Computed values

According to r2SCAN+rVV10 with HSE06 band edges, Fm-3m BaF2(110) on Pnma GeS(100), fit 2 has a barrier height for holes going from BaF2 to GeS of -3.75 eV and a barrier height for electrons going from GeS to BaF2 of 3.40 eV. At the r2SCAN+rVV10 with HSE06 band edges level, CuCl(110) deposited on NdGaO3(100) (remark: 4f levels left out) shows a barrier height for holes going from CuCl to NdGaO3 of 2.20 eV and a barrier height for electrons going from NdGaO3 to CuCl of -1.11 eV. At the r2SCAN+rVV10 with HSE06 band edges level, MoO3(100) deposited on Sr2Nb2O7(010) shows a barrier height for holes going from MoO3 to Sr2Nb2O7 of -2.11 eV and a barrier height for electrons going from Sr2Nb2O7 to MoO3 of -2.96 eV. At the r2SCAN+rVV10 with HSE06 band edges level, ZnSe(110) deposited on MgTe2(110) shows a barrier height for holes going from ZnSe to MgTe2 of -0.409 eV and a barrier height for electrons going from MgTe2 to ZnSe of 0.190 eV. According to r2SCAN+rVV10 with HSE06 band edges, K2PdCl4(001) deposited on IrF3(10-11) has a barrier height for holes going from K2PdCl4 to IrF3 of -1.25 eV and a barrier height for electrons going from IrF3 to K2PdCl4 of -1.43 eV. According to r2SCAN+rVV10 with HSE06 band edges, BaF2(110) deposited on CaPtO3(110) has a barrier height for holes going from BaF2 to CaPtO3 of -3.90 eV and a barrier height for electrons going from CaPtO3 to BaF2 of 1.82 eV. According to r2SCAN+rVV10 with HSE06 band edges, SrNiF6(11-20) deposited on monoclinic Ga2O3(100) has a barrier height for holes going from SrNiF6 to Ga2O3 of -2.34 eV and a barrier height for electrons going from Ga2O3 to SrNiF6 of -2.67 eV. At the r2SCAN+rVV10 with HSE06 band edges level, Fm-3m LiF(100) on I41/amd TiO2(112) shows a barrier height for holes going from LiF to TiO2 of -1.94 eV and a barrier height for electrons going from TiO2 to LiF of 6.32 eV. According to r2SCAN+rVV10 with HSE06 band edges, KF(100) deposited on cubic ZrO2(110), fit 2 has a barrier height for holes going from KF to ZrO2 of -3.02 eV and a barrier height for electrons going from ZrO2 to KF of 0.387 eV. According to r2SCAN+rVV10 with HSE06 band edges, Fm-3m CsF(100) on P21/c As2Se3(010) has a barrier height for holes going from CsF to As2Se3 of -1.64 eV and a barrier height for electrons going from As2Se3 to CsF of 3.74 eV. According to r2SCAN+rVV10 with HSE06 band edges, R-3 BaSnF6(11-20) on I-42d CuAlS2(101) has a barrier height for holes going from BaSnF6 to CuAlS2 of -6.41 eV and a barrier height for electrons going from CuAlS2 to BaSnF6 of -1.79 eV. According to r2SCAN+rVV10 with HSE06 band edges, Fm-3m SrCl2(111) on I41/a SrAu2O4(110) has a barrier height for holes going from SrCl2 to SrAu2O4 of -1.06 eV and a barrier height for electrons going from SrAu2O4 to SrCl2 of 2.46 eV.